{"formula": "In(NH3)4(H2O)2³⁺ (aq)", "case": "singlet state, octahedral geometry", "xc": "B3LYP-D4/C-PCM with 12 explicit outer waters", "mean length of the In–ammine bonds [Å]": 2.248, "mean In–O(H2O) bond length [Å]": 2.286, "nHB donated to outer-shell waters": 13, "number of hydrogen bonds accepted from outer-sphere water molecules": 1}